| crystal | symmetry | system | theory | remark | result |
|---|---|---|---|---|---|
| ordered InTe0.375Se0.25S0.375 | No. 8 | neutral vacant Se site (VSe) (site 1 of 2), 48 atoms/cell | optB88-vdW | - | near-Fermi-level density of states (DOS, window half-width ≈ 0.4 eV) 0.317 states/eV per atom |
| lithium manganese zirconium selenide Li2MnZrSe4 | No. 10 | - | TASK | not the ground state | near-Fermi-level density of states (DOS, window half-width ≈ 0.4 eV) 0.029 states/eV per atom; spin polarisation near the Fermi level 58.56 %; largest local spin magnetic moment μ_spin 4.549 μ_B |